hafnium zirconium palladium nitride (HfZrPdN) (Cmcm, orthorhombic)
functional: r2SCAN
ratio of the highest to the lowest plasma frequency: 1.37